Computed values

- In$_2$Se$_5$ (space group C2): rev-vdW-DF2 volume 28 Å³/atom
- AgPb2Nb3O10 (space group Imm2): HSEsol volume 14 Å³/atom